DFT results

We ran DFT-PBE on In2GaAlN4 [Ama2, #40] and found that its relative energy E_rel (reference: I-4 ordering) is 27.52 meV per atom.
When SrCaZrTiO6 [P-42c, #112] is calculated with LDA+U (remark: doubtful: it includes the strain energy of another functional's geometry), the relative energy E_rel (reference: I-4 ordering) is 13.91 meV per atom.
When Ag2CdSiSe4 [Aem2, #39] is calculated with RPBE (remark: doubtful: it includes the strain energy of another functional's geometry), the relative energy E_rel (reference: I-4 ordering) is 5.702 meV per atom.